First-principles data

FeB-type TiSi (space group Pnma), (100) surface, 13.1 Å film
functional: PW91
E_vac − EF: 2.7 eV